Calculated properties

[WC] carbon diselenide (CSe2) [P-3m1] (remark: doubtful: it includes the strain energy of another functional's geometry): energy relative to the Pbcn structure = 411.0 meV/atom
[rSCAN] rutile TiO2 [P42/mnm] (remark: doubtful: it includes the strain energy of another functional's geometry): energy relative to the Pbcn structure = 3.98 meV/atom